First-principles data

Formula & Space group & Case & Theory & Remark & Result \\
\hline
CaZrV2O8 & I-4m2 & (100) surface plane, 10.5 Å film & HISS+SOC & - & CBM depth below vacuum 4.34 eV \\
V3Mo5N8 & P2/m & neutral V vacancy (site 1 of 2), 32-atom cell & optB88-vdW & - & electronic density of states near the Fermi level (within about 0.4 eV) 0.358 states/eV per atom; DOS spin polarization near EF 6.68 %; net spin magnetization integrated over the cell 0.558 μ_B; maximum site-projected spin moment 0.816 μ_B \\
Hf7TiC8 & C2/m & substitutional Zr impurity at the Hf site (site 4 of 4), 1 in 14 & DFT (PBEsol) & - & electronic density of states near the Fermi level (within about 0.4 eV) 0.152 states/eV per atom \\
RbAuTe & P63/mmc & (11-20) surface, 7.0 Å film & DFT (PBEsol) & - & E_vac − E_VBM 4.28 eV \\
BaNi3 & R-3m & (11-20) surface plane, 10.2 Å film & DFT-LDA & - & work function 3.25 eV \\
TiZnGa & P-6m2 & (11-20) surface plane, 12.5 Å film & r2SCAN meta-GGA & - & average nearest-neighbor distance 2.562 Å; film thickness measured between the outermost atomic centers 10.97 Å; minimum distance between any two atoms 2.400 Å \\
HfTiS2Se2 & P3m1 & substitutional As impurity at the S site (site 2 of 4), 1 in 12 & rVV10 & - & substitution energy E_sub 2.59 eV \\
Ti2Pd2AlSb & I-42d & (110) surface plane, 6.4 Å film & r2SCAN meta-GGA & - & average nearest-neighbor distance 2.536 Å; film thickness measured between the outermost atomic centers 4.682 Å; minimum distance between any two atoms 2.463 Å \\
TiS2I2 & - & two-dimensional crystal & DFT (PBEsol) & doubtful & calculated largest gap near EF 0.943 eV \\
Fe6CoPt & I4/mmm & substitutional Au impurity at the Pt site, 1 in 4 & DFT (PBEsol) & - & unit-cell edge length a 5.761 Å; c-axis length 5.741 Å; average of the 8 shortest interatomic distances from the doping site 2.510 Å; relative change in volume per atom 0.466 % \\
Cs3AgAuI & C2/c & - & HSE06 hybrid DFT & - & mixing energy relative to Cs3Au2I and Cs3Ag2I in the C2/c structure 1.161 meV/atom \\
L12 TaRh3 & Pm-3m & (111) surface, 8.9 Å film & HSE06 hybrid DFT & - & calculated energy gap 0.00 eV \\